{"compound": "InP (F-43m) with Ge on 3.12% of the P sites (6.1×10²⁰ cm⁻³)", "system": "periodic array of neutral dopants, at the undoped r2SCAN+rVV10 lattice, no spin-orbit coupling", "method": "HSE06 on r2SCAN geometries", "remark": "this method missed its lab check", "optical band gap widening [eV]": 0.173}
{"compound": "methylated amorphous SiO₂ as a model for SiOCH, with 2.8 Si–CH₃ nm⁻² and 1.4 OH nm⁻²", "system": "reaction benzotriazole → C6H4N3* + H* (by N-H scission, opening one of the surface's Si-O bonds), slab cell with a surface area of 1.45 nm²", "method": "r2SCAN+rVV10", "remark": "one patch of a glass that a learned potential made; the slab may have a lower form", "qB(reacting Si, TS) from Bader charge analysis [e]": 3.34, "qB(reacting O, TS) from Bader charge analysis [e]": -1.55, "qB(reacting H, TS) from Bader charge analysis [e]": 0.60}
{"compound": "a-InGaZnO (In:Ga:Zn = 1:1:2)", "system": "O atom (bonded to 2 In and 2 Zn at 2.02 to 2.21 Å), defect-free, melt-quenched sample 6", "method": "HSE06 on r2SCAN geometries", "remark": "such values missed their lab check; a learned potential made the glass", "C_Q (e²qQ/h) of ¹⁷O [MHz]": -3.65}
{"compound": "isolated neutral B–Tc atom pair", "system": "lowest potential curve found, separated-atom asymptote set to zero", "method": "scalar-relativistic ωB97M-V", "remark": "not checked against measurements", "interaction energy at a separation of 0.4 Å [eV]": 869.0, "interaction energy at a separation of 0.45 Å [eV]": 626.3, "interaction energy at a separation of 0.5 Å [eV]": 462.8, "interaction energy at a separation of 0.6 Å [eV]": 266.2, "interaction energy at a separation of 0.7 Å [eV]": 156.6, "interaction energy at a separation of 0.8 Å [eV]": 91.69}
{"compound": "(2×2)-O_hcp/Ru(0001) at θ_O = 0.25", "system": "C atom (bonded to 3 H and C; one of 2 alike) of intact adsorbed tricarbonyl(2,3-dimethylbutadiene)ruthenium, surface coverage 0.99 nm⁻²", "method": "PBEsol ΔSCF on r2SCAN+rVV10 geometries", "remark": "its lab check passed, but had no case like this; at best metastable, as a reacted form is lower; the hole is probably overscreened in this small cell", "C 1s core-level binding energy (CLBE, Fermi-level reference, aligned to one measured peak) [eV]": 284.94}
{"compound": "clean Mo(110) single-crystal surface", "system": "ordered monolayer of the alkyne C10H18 (R-C≡CH → RCC* + ½ H2, R = octyl), surface density 4.09 molecules per nm², 2 in each cell", "method": "rev-vdW-DF2", "remark": "not checked against measurements", "energy of reaction per attached molecule starting from the unfunctionalised substrate and the gas (negative if downhill) [eV]": -3.99, "ΔE_rxn per unit area (vs uncoated surface + gas, negative if exothermic) [eV/nm²]": -16.3, "work function of the bare surface [eV]": 4.84}
{"compound": "alpha-gallium sesquioxide", "space_group": "#167", "system": "substitutional Mg on the Ga site, -1 charge state, 1 × 10²⁰ defects per cm³, excluding scattering by free carriers, isotropic average", "method": "r2SCAN + T-matrix and Boltzmann transport", "remark": "this method missed its lab check on dopants that give free carriers; the defect's scattering is probably a little low", "relative reduction in κph (300 K) [%]": 3.2, "Δ(1/κ) at room temperature [m K/kW]": 2.0}
{"compound": "bare Ir(111)", "system": "reaction SiMe3* → SiMe2* + Me* (further dissociation; following SiMe3(NMe2) → SiMe3* + NMe2*; the grafted Si is bonded to one Ir of the surface), 1.02 nm² cell", "method": "r2SCAN+rVV10", "remark": "not checked against measurements", "activation barrier from the start of the path [eV]": 0.34, "reverse activation energy [eV]": 0.33}